r2SCAN meta-GGA run on CeNpS₃ (Pnma) finished: nearest neighbours (Np–S) = 2.83 Å, nearest neighbours (Ce–S) = 2.85 Å
r2SCAN meta-GGA run on SmMgPt (P6̄2m) finished: shear modulus = 23.0 GPa, Young's modulus = 63.3 GPa, Poisson ratio = 0.38, density = 9.32 g/cm³, hydrostatic bulk modulus = 86.7 GPa, universal anisotropy index = 0.20